1. otherwise H-covered Si(001)-2×1 with unrebonded SB steps, reaction SiH3CH3(g) → SiH2CH3* + H* (dissociative adsorption) at two neighbouring atoms of a step's edge (bare Si and bare Si), 4.73 nm² cell: RPBE//r2SCAN+rVV10 (remark: not checked against measurements) ΔE_ads before reaction (negative if bound) 0.29 eV, energy of the product relative to the separated reactants -1.64 eV